[GGA-PBEsol] BaMgTe2 in P4/mmm (remark: doubtful: the cell and its end members may not have kept one structure): enthalpy of mixing ΔH_mix from the Fm3̄m end members BaTe and MgTe = 230.8 meV per atom